Computed values

Cs₃InU₃S₈ in R3̄m, No. 166 | r2SCAN+rVV10 | site-resolved magnetic moment (In) 0.03 μ_B | site-resolved magnetic moment (U) 2.28 μ_B
NaBaNdSi₃O₉ in P2₁2₁2₁, No. 19 | r²SCAN | E_f -3.17 eV atom⁻¹